First-principles data

formula; symmetry; case; functional; remark; result
alpha-quartz SiO₂; -; B_Si-P_Si pair, spin state with total moment 1 μB for defect charge -1 and 0 μB for defect charge -2, metastable form of the defect at charge -2; HISS; "one charge is never the lowest (negative U); the pair isn't bound at some charges; such values missed their lab check"; "vertical photoionization energy (electron release from charge -2) 4.28 eV; vertical emission energy if radiative (hole capture at charge -2) 4.70 eV"
ordered Hf₀.₅Zr₀.₅O₂; Pc; V_O-V_Zr pair, O site, 1 Hf + 2 Zr neighbours at a mean 2.11 Å, net moment 0 μB at charge -2 and 1 μB at charge -3; HISS; such values missed their lab check; vertical photoionization energy (electron release from charge -3) 2.07 eV
α-Al₂O₃; R3̄c; point defect Wᵢ, spin magnetic moments of 1 and 0 μB in charge states -1 and -2, respectively; DFT-r2SCAN; "one charge is never the lowest (negative U); such energies were too low in their lab check"; "vertical photoionization energy (electron release from charge -2) 2.11 eV; vertical emission energy if radiative (hole capture at charge -2) 5.04 eV"
wurtzite AlN; -; Ga_Al-V_N pair, spin state with total moment 0 μB for defect charge -1 and 1 μB for defect charge -2, metastable form of the defect at charge -1; DD-r2SCAN; "a lower electronic state was found; such values missed their lab check"; "vertical photoionization energy (electron release from charge -2) 1.86 eV; vertical emission energy if radiative (hole capture at charge -2) 4.79 eV; vertical photoionization energy (hole release from charge -1) 6.64 eV"
A-La₂O₃; -; point defect Ni_La, spin state with total moment 2 μB for defect charge -1 and 1 μB for defect charge -2, metastable form of the defect at charge -2; DFT-r2SCAN; "it has rearranged away from the named sites; such energies were too low in their lab check"; vertical photoionization energy (electron release from charge -2) 2.68 eV
zinc-blende GaSb; F4̄3m; point defect V_Sb, spin magnetic moments of 1 and 0 μB in charge states 0 and -1, respectively; HISS; "one charge is never the lowest (negative U); the same atoms are lower as another defect; such values missed their lab check"; vertical photoionization energy (hole release from charge 0) 1.07 eV
bixbyite Y₂O₃; -; point defect Co_Y, 6-fold O-coordinated Y site, mean distance 2.28 Å, total magnetic moment 3 μB for q = +1 and 4 μB for q = 0, metastable configuration for q = +1; DFT-HSE06; "the same atoms are lower as another defect; the host also self-traps holes; such energies were too low in their lab check"; vertical photoionization energy (hole release from charge +1) 1.91 eV
InGaZnO₄; P2/m; Sn_Ga-W_In pair, ordered-cation cell, In site, coordination number 6 (O), d_avg = 2.19 Å, M = 1 μB (q = +3), M = 2 μB (q = +2); DFT-r2SCAN; "the same atoms are lower as another defect; the pair isn't bound at some charges; such energies were too low in their lab check"; "vertical photoionization energy (electron release from charge +2) 1.15 eV; vertical emission energy if radiative (hole capture at charge +2) 0.64 eV"
rutile (TiO₂); -; point defect Hg_Ti, spin magnetic moments of 1 and 0 μB in charge states -1 and -2, respectively; DFT-r2SCAN; "one charge is never the lowest (negative U); depends on the cell's size; the host also self-traps holes; such energies were too low in their lab check"; vertical photoionization energy (hole release from charge -1) 1.05 eV
cubic diamond (C); -; O_C-V_C pair, spin magnetic moments of 3 and 2 μB in charge states -1 and -2, respectively; DFT-r2SCAN; "the spin is unsure; such energies were too low in their lab check"; "vertical photoionization energy (electron release from charge -2) 0.25 eV; vertical emission energy if radiative (hole capture at charge -2) 4.11 eV"
c-In₂O₃; -; point defect Ca_In, In site, CN = 6 (O), d_avg = 2.18 Å, M = 1 μB (q = 0), 0 μB (q = -1); DD-r2SCAN; "the same atoms are lower as another defect; the host also self-traps holes; such values missed their lab check"; vertical photoionization energy (hole release from charge 0) 2.52 eV
monoclinic ZrO2; P21/c; Ni on Zr's site, net spin 1 μB at charge +1 and 2 μB at charge 0; DFT-HSE06; "the same atoms are lower as another defect; the host also self-traps holes; such energies were too low in their lab check"; vertical photoionization energy (hole release from charge +1) 1.92 eV
wurtzite ZnO; P6₃mc; S_O-V_O pair, spin state with total moment 0 μB for defect charge +2 and 1 μB for defect charge +1, metastable form of the defect at charge +1; HISS; "one charge is never the lowest (negative U); such values missed their lab check"; "vertical photoionization energy (electron release from charge +1) 2.24 eV; vertical emission energy if radiative (hole capture at charge +1) 1.22 eV"